First-principles data

According to phonons alone in r²SCAN, at 300 K, CeIrPN (space group P4/nmm, No. 129) has a mean free path of electrons at 300 K in r2SCAN of 5.2 nm.

At the phonons alone in r²SCAN, at 300 K level, Sc2SnC (space group P6_3/mmc, No. 194) shows a mean free path of electrons at 300 K in r2SCAN of 5.6 nm.

According to phonons alone in r²SCAN, at 300 K, VSiB (space group Cmcm, No. 63) has a mean free path of electrons at 300 K in r2SCAN of 19.4 nm.

According to phonons alone in r²SCAN, at 300 K, MgIr4Al3 (space group Cmmm, No. 65) has a mean free path of electrons at 300 K in r2SCAN of 104.3 nm.

At the phonons alone in r²SCAN, at 300 K level, LiPt2Cu (space group P6_3/mmc, No. 194) shows a mean free path of electrons at 300 K in r2SCAN of 22.0 nm.

At the phonons alone in r²SCAN, at 300 K level, Li2NiSn2 (space group I4_1/amd, No. 141) shows a mean free path of electrons at 300 K in r2SCAN of 10.0 nm.

At the phonons alone in r²SCAN, at 300 K level, ZrIn2 (space group I4_1/amd, No. 141) shows a mean free path of electrons at 300 K in r2SCAN of 10.7 nm.

According to phonons alone in r²SCAN, at 300 K, LaIrSi3 (space group I4mm, No. 107) has a mean free path of electrons at 300 K in r2SCAN of 7.8 nm.

According to phonons alone in r²SCAN, at 300 K, RbHg3 (space group P6_3/mmc, No. 194) has a mean free path of electrons at 300 K in r2SCAN of 3.6 nm.

According to phonons alone in r²SCAN, at 300 K, LaBr (space group P6_3/mmc, No. 194) has a mean free path of electrons at 300 K in r2SCAN of 11.5 nm.

According to phonons alone in r²SCAN, at 300 K, HfGeTe (space group P4/nmm, No. 129) has a mean free path of electrons at 300 K in r2SCAN of 18.2 nm.

According to phonons alone in r²SCAN, at 300 K, CaRhH3 (space group Pm-3m) has a mean free path of electrons at 300 K in r2SCAN of 69.1 nm.

According to phonons alone in r²SCAN, at 300 K, ordered Ba0.5Sr0.5Pd2 (space group F-43m, No. 216) has a mean free path of electrons at 300 K in r2SCAN of 26.3 nm.

At the phonons alone in r²SCAN, at 300 K level, Ni5Be4Si3 (space group R-3m, No. 166) shows a mean free path of electrons at 300 K in r2SCAN of 22.3 nm.

According to phonons alone in r²SCAN, at 300 K, ScHfOsIr (space group F-43m) has a mean free path of electrons at 300 K in r2SCAN of 70.5 nm.

At the phonons alone in r²SCAN, at 300 K level, Ac3GaBr3 (space group Pm-3m, No. 221) shows a mean free path of electrons at 300 K in r2SCAN of 12.1 nm.